According to DFT (PBEsol), HfNb2C2 [R-3m, no. 166] has an elastic constant C33 of 456.6 GPa, an elastic constant C44 of 115.6 GPa, a Drude ħω_p (rms average over x, y and z) of 3.445 eV, an intraband plasma frequency ω_p (E ∥ ab) of 3.589 eV, a free-carrier plasma energy in the c direction of 3.136 eV and a direction-averaged ρλ of 22.15 10⁻¹⁶ Ω m².
According to DFT (PBEsol), CsInW2O8 [P-3m1] has an elastic constant C33 of 22.70 GPa, an elastic constant C44 of 12.98 GPa, a Poisson's ratio (Voigt–Reuss–Hill average) of 0.253, a longitudinal wave velocity of the polycrystalline aggregate of 3.061 km/s, an isotropic aggregate V_S of 1.760 km/s and a Debye temperature Θ_D from the average sound velocity of 213.4 K.
According to DFT (PBEsol), RuSi [R-3m, no. 166] has an elastic constant C33 of 388.8 GPa, an elastic constant C44 of 159.0 GPa, a Poisson's ratio (Voigt–Reuss–Hill average) of 0.311, a longitudinal wave velocity of the polycrystalline aggregate of 7.086 km/s, an isotropic aggregate V_S of 3.711 km/s and a Debye temperature Θ_D from the average sound velocity of 534.9 K.
At the DFT (PBEsol) level, MgZnGa4O8 [R3m] shows an elastic constant C33 of 311.3 GPa, an elastic constant C44 of 72.43 GPa, a Poisson's ratio (Voigt–Reuss–Hill average) of 0.301, a longitudinal wave velocity of the polycrystalline aggregate of 7.178 km/s, an isotropic aggregate V_S of 3.830 km/s and a Debye temperature Θ_D from the average sound velocity of 586.0 K.
At the HSE06 hybrid DFT level, YRuSi [P4/nmm, no. 129] shows an elastic constant C33 of 137.1 GPa, an elastic constant C44 of 52.64 GPa, a Poisson's ratio (Voigt–Reuss–Hill average) of 0.241, a longitudinal wave velocity of the polycrystalline aggregate of 5.648 km/s, an isotropic aggregate V_S of 3.298 km/s and a Debye temperature Θ_D from the average sound velocity of 407.6 K.
According to DFT (PBEsol), LaFeGa5 [P4/mmm, no. 123] (remark: not the ground state; doubtful) has an elastic constant C33 of 163.5 GPa, an elastic constant C44 of 58.74 GPa, a Poisson's ratio (Voigt–Reuss–Hill average) of 0.235, a longitudinal wave velocity of the polycrystalline aggregate of 4.841 km/s, an isotropic aggregate V_S of 2.849 km/s and a Debye temperature Θ_D from the average sound velocity of 357.6 K.
At the DFT (PBEsol) level, TiSiO4 [I-4, no. 82] shows an elastic constant C33 of 132.6 GPa, an elastic constant C44 of 34.11 GPa, a Poisson's ratio (Voigt–Reuss–Hill average) of 0.389, a longitudinal wave velocity of the polycrystalline aggregate of 8.693 km/s, an isotropic aggregate V_S of 3.706 km/s and a Debye temperature Θ_D from the average sound velocity of 456.0 K.
According to DFT (PBEsol), Hg2Zn2S3Se [R3m, no. 160] has an elastic constant C33 of 115.7 GPa, an elastic constant C44 of 19.06 GPa, a Poisson's ratio (Voigt–Reuss–Hill average) of 0.350, a longitudinal wave velocity of the polycrystalline aggregate of 3.816 km/s, an isotropic aggregate V_S of 1.835 km/s and a Debye temperature Θ_D from the average sound velocity of 216.0 K.
According to DFT (PBEsol), Ti2CO [P-3m1, no. 164] has an elastic constant C33 of 378.9 GPa, an elastic constant C44 of 153.3 GPa, a Poisson's ratio (Voigt–Reuss–Hill average) of 0.271, a longitudinal wave velocity of the polycrystalline aggregate of 8.755 km/s, an isotropic aggregate V_S of 4.910 km/s and a Debye temperature Θ_D from the average sound velocity of 761.7 K.
At the HISS level, Ca2Pd3Si [R-3m] shows an elastic constant C33 of 190.2 GPa, an elastic constant C44 of 21.29 GPa, a Poisson's ratio (Voigt–Reuss–Hill average) of 0.334, a longitudinal wave velocity of the polycrystalline aggregate of 4.760 km/s, an isotropic aggregate V_S of 2.376 km/s and a Debye temperature Θ_D from the average sound velocity of 300.8 K.
At the r2SCAN+rVV10 level, SnGeIn2S5 [R3m, no. 160] shows an elastic constant C33 of 25.92 GPa, an elastic constant C44 of 15.24 GPa and a Poisson's ratio (Voigt–Reuss–Hill average) of 0.289.
At the HSE06 hybrid DFT level, LuVN2 [P63/mmc] shows an elastic constant C33 of 611.4 GPa, an elastic constant C44 of 168.8 GPa, a Poisson's ratio (Voigt–Reuss–Hill average) of 0.217, a longitudinal wave velocity of the polycrystalline aggregate of 6.966 km/s, an isotropic aggregate V_S of 4.186 km/s and a Debye temperature Θ_D from the average sound velocity of 629.8 K.
At the DFT (PBEsol) level, CsGeSbBr6 [P312] shows an elastic constant C33 of 11.80 GPa, an elastic constant C44 of 4.88 GPa, a Poisson's ratio (Voigt–Reuss–Hill average) of 0.360, a longitudinal wave velocity of the polycrystalline aggregate of 2.120 km/s, an isotropic aggregate V_S of 0.992 km/s and a Debye temperature Θ_D from the average sound velocity of 97.25 K.
According to r2SCAN meta-GGA, SrZrN2 [R-3m, no. 166] has an elastic constant C33 of 348.6 GPa, an elastic constant C44 of 106.0 GPa, a Poisson's ratio (Voigt–Reuss–Hill average) of 0.209, a longitudinal wave velocity of the polycrystalline aggregate of 7.359 km/s, an isotropic aggregate V_S of 4.463 km/s and a Debye temperature Θ_D from the average sound velocity of 600.5 K.
According to DFT (PBEsol), BaRuGa3 [I4mm, no. 107] has an elastic constant C33 of 51.83 GPa, an elastic constant C44 of 13.94 GPa, a Drude ħω_p (rms average over x, y and z) of 3.074 eV, an intraband plasma frequency ω_p (E ∥ ab) of 3.090 eV, a free-carrier plasma energy in the c direction of 3.041 eV and a direction-averaged ρλ of 21.66 10⁻¹⁶ Ω m².
According to DFT (PBEsol), HfTi2GeC4 [P3m1, no. 156] has an elastic constant C33 of 190.8 GPa, an elastic constant C44 of 52.59 GPa, a Poisson's ratio (Voigt–Reuss–Hill average) of 0.347, a longitudinal wave velocity of the polycrystalline aggregate of 6.179 km/s, an isotropic aggregate V_S of 2.994 km/s and a Debye temperature Θ_D from the average sound velocity of 423.8 K.
At the DFT (PBEsol) level, Zr4Cd [I4/mmm] shows an elastic constant C33 of 134.8 GPa, an elastic constant C44 of 56.03 GPa, a Drude ħω_p (rms average over x, y and z) of 3.727 eV, a free-carrier plasma energy in the c direction of 3.096 eV, a direction-averaged ρλ of 13.82 10⁻¹⁶ Ω m² and a basal-plane ρλ of 11.63 10⁻¹⁶ Ω m².
At the DFT (PBEsol) level, YNi2Zn4 [I4/mmm, no. 139] shows an elastic constant C33 of 260.0 GPa, an elastic constant C44 of 49.31 GPa, a Poisson's ratio (Voigt–Reuss–Hill average) of 0.302, a longitudinal wave velocity of the polycrystalline aggregate of 5.017 km/s, an isotropic aggregate V_S of 2.674 km/s and a Debye temperature Θ_D from the average sound velocity of 367.2 K.
At the DFT (PBEsol) level, CdAs2O6 [P-31m] shows an elastic constant C33 of 163.7 GPa, an elastic constant C44 of 40.17 GPa, a Poisson's ratio (Voigt–Reuss–Hill average) of 0.309, a longitudinal wave velocity of the polycrystalline aggregate of 6.208 km/s, an isotropic aggregate V_S of 3.264 km/s and a Debye temperature Θ_D from the average sound velocity of 484.4 K.
According to DFT (PBEsol), CsBaCO3F [P-6m2] has an elastic constant C33 of 77.63 GPa, an elastic constant C44 of 11.92 GPa, a Poisson's ratio (Voigt–Reuss–Hill average) of 0.317, a longitudinal wave velocity of the polycrystalline aggregate of 3.860 km/s, an isotropic aggregate V_S of 1.996 km/s and a Debye temperature Θ_D from the average sound velocity of 247.9 K.
According to DFT (PBEsol), NiPt3Cu8 [P-3m1, no. 164] has an elastic constant C33 of 324.2 GPa, an elastic constant C44 of 58.79 GPa, a Poisson's ratio (Voigt–Reuss–Hill average) of 0.331, a longitudinal wave velocity of the polycrystalline aggregate of 4.881 km/s, an isotropic aggregate V_S of 2.454 km/s and a Debye temperature Θ_D from the average sound velocity of 354.3 K.
At the DFT (PBEsol) level, V4GaGeC2 [P-6m2, no. 187] shows an elastic constant C33 of 324.9 GPa, an elastic constant C44 of 161.7 GPa, a Poisson's ratio (Voigt–Reuss–Hill average) of 0.234, a longitudinal wave velocity of the polycrystalline aggregate of 7.419 km/s, an isotropic aggregate V_S of 4.373 km/s and a Debye temperature Θ_D from the average sound velocity of 638.2 K.
According to DFT (PBEsol), Mo4CoP [I422, no. 97] has an elastic constant C33 of 394.0 GPa, an elastic constant C44 of 133.9 GPa, a Drude ħω_p (rms average over x, y and z) of 2.895 eV, an intraband plasma frequency ω_p (E ∥ ab) of 2.891 eV, a free-carrier plasma energy in the c direction of 2.904 eV and a direction-averaged ρλ of 15.54 10⁻¹⁶ Ω m².
According to DFT (PBEsol), YAlO2S [P4mm] has an elastic constant C33 of 177.3 GPa, an elastic constant C44 of 47.82 GPa, a Poisson's ratio (Voigt–Reuss–Hill average) of 0.269, a longitudinal wave velocity of the polycrystalline aggregate of 7.229 km/s, an isotropic aggregate V_S of 4.065 km/s and a Debye temperature Θ_D from the average sound velocity of 553.6 K.